Within ωB97M-V//ωB97X-D3(BJ), the gas-phase ion-pair formation e⁻ + LaMeCl2 → LaMeCl⁺ + Cl⁻ + e⁻ (remark: not checked against measurements) is found to have a thermodynamic threshold (T = 0 K) of 7.31 eV.
the gas-phase dissociative ionization e⁻ + InCl3(NMe3) → InCl3⁺ + NMe3 + 2 e⁻ was studied in r2SCAN-D4//ωB97X-D3(BJ) (remark: not checked against measurements), where its thermodynamic threshold (T = 0 K) equals 12.32 eV.
Within r2SCAN+rVV10, C2H4 adsorbed on a freestanding MoS2 monolayer with one S vacancy per 16 top-layer S sites (coverage 0.72 × 10¹⁴ cm⁻², molecular state) is found to have a surface deformation energy of 0.00 eV, an adsorbate contribution to the deformation energy of 0.00 eV, a ΔE_int of the deformed adsorbate and slab of -0.25 eV, a nonlocal dispersion contribution to the adsorption energy of -0.17 eV, an adsorption ΔZPE of 0.02 eV and a maximum adsorbate vibrational wavenumber (harmonic approximation) of 3216 cm^-1.
Within RPBE on r2SCAN+rVV10 geometries, one K adatom on unsupported graphene with a divacancy whose 4 edge carbons are replaced in alternation by N and O (remark: not checked against measurements; the top is a crossing of two electronic states) is found to have a penetration barrier through the sheet from the landing site of 3.99 eV.
Within LC-ωPBE-D3(BJ)/SMD//B3LYP-D4, the aqueous cleavage of the Ga-N bond of Ga(OH)2(H2O)-NH2 (a cluster model of GaN) by HBr (3 further explicit waters, etchant at 1 mol/L, its parts already together, a path on which the metal first binds the new group) (remark: this method missed its lab check; the change with temperature is unreliable; the metal has fewer neighbors than in many solids, so may react far more easily than its film; the metal may hold too few waters; ωB97M-V's barriers on metals are below measured ones) is found to have a log10(k_Eyring/s⁻¹) per bond at 80 °C with 1 mol/L pre-associated etchant of 6.4.
Within RPBE//r2SCAN+rVV10, the reaction Mg* + 2 F* + 2 PMe3(g) → Mg vacancy + MgF2(PMe3)2(g) at a top Mg atom (originally bonded to 5 F) on MgF2(110) (1.58 nm² supercell) (remark: not checked against measurements) is found to have a net reaction energy per atom removed of 3.03 eV.
gaseous C2F6 (name: hexafluoroethane) was studied in ωB97X-D3(BJ), where its internuclear distance of the C–F bond equals 1.331 Å and its C–C interatomic distance equals 1.553 Å.
BeAu2 [No. 139] was studied in r2SCAN with spin–orbit coupling + Boltzmann transport (remark: the same calculation in r2SCAN missed its lab check), where its a-axis phonon-limited resistivity at 295 K equals 9.58 μΩ·cm, its c-axis phonon-limited resistivity at 295 K equals 9.93 μΩ·cm and its ρph,avg at 295 K (average over directions) equals 9.70 μΩ·cm.